Computed values

| formula | space group | system | experiment | theory | remark | result |
|---|---|---|---|---|---|---|
| Hf2NbSe8Sn | P3m1 | - | - | rVV10 | - | mean atomic volume 25.4 Å^3/atom |
| Ag3Ga | Pm-3m | - | - | PBEsol | - | electrical resistivity at 300 K 8.3 μΩ cm |
| Ti2TaSn | Cmcm | - | - | HSE06 | - | min. optical phonon freq. at Γ (imag. as negative) 98.23 1/cm |
| NbNiPdTa | P4mm | - | - | PET-OMat-S (machine-learned potential) | - | mean atomic volume 15.7 Å^3/atom |
| zinc-blende magnesium selenide | - | +1.2% shear strain between [001] and [110] | unstrained MgSe (zinc blende, F-43m): band gap 4.05 eV (300 K) | HSE06 | - | calculated lowest direct bandgap 3.608 eV |
| Ga2Te5 (digallium pentatelluride) | I4/m | - | - | PBEsol | without LO-TO splitting | highest phonon wavenumber at q = 0 (without LO–TO splitting) 231 1/cm |
| VP4 (vanadium tetraphosphide) | C2/c | - | - | LDA | - | mean atomic volume 15.1 Å^3/atom |
| AsPSn2 | R3m | - | - | M06-HF | - | calculated lowest direct bandgap 5.956 eV |